compound  space group  case  functional  remark  result
wurtzite aluminum nitride  #186  (B_Al–S_N) defect complex  DFT-HSE06  -  transition level above valence band (+1/-1) 5.13 eV; transition level below conduction band (+1/-1) 0.47 eV
zircon-type cerium(IV) silicate  -  P_Si defect  r2SCAN with HSE06 band edges  further charges may be stable; Its formation energy is below zero at every Fermi level, so either the crystal takes up this defect in bulk, or a competing phase that would limit it isn't listed  transition level above valence band (+1/0) 2.42 eV; transition level below conduction band (+1/0) 0.76 eV